Calculated properties

SrZnVO4 (I4mm) by HSE → net magnetic moment μ 0.14 Bohr magnetons per atom
tetragonal CdCoO3 (P4/mmm) by WC → net magnetic moment μ 0.47 Bohr magnetons per atom
cubic CoPt (Pm-3m) by LAK → net magnetic moment μ 1.27 Bohr magnetons per atom; vs observed: CoPt (tetragonal, P4/mmm): saturation moment per atom 1.18 μB
tetragonal MnCoNi6 (P4/mmm), +1.6% biaxial strain in the (001) plane by optB88-vdW → net magnetic moment μ 1.10 Bohr magnetons per atom
monoclinic VPtTe4 (P2/m), at 2 GPa by GGA-PBEsol → net magnetic moment μ 0.26 Bohr magnetons per atom
Co2AgP2O8 (P21/c) by PBE+U → net magnetic moment μ 0.00 Bohr magnetons per atom
MgFeCr4O8 (Imm2), +1.5% uniaxial strain along [100], other dimensions held by GGA-PBEsol → net magnetic moment μ 0.29 Bohr magnetons per atom
rhombohedral Cu2NiWO6 (R3) by PBE+U → net magnetic moment μ 0.40 Bohr magnetons per atom
Ge2WCrTe6, ultrathin sheet, +4.8% biaxial strain in its plane by PW91 → net magnetic moment μ 0.25 Bohr magnetons per atom
tetragonal Fe4Co3Ni (P4/mmm) by LDA → net magnetic moment μ 2.04 Bohr magnetons per atom
CuAu-I-type PtMn, -0.5% biaxial strain in the (110) plane by r²SCAN (remark: not the ground state) → net magnetic moment μ 2.22 Bohr magnetons per atom
monoclinic MnAu (C2/m), -1% biaxial strain in the (100) plane by GGA-PBE → net magnetic moment μ 0.00 Bohr magnetons per atom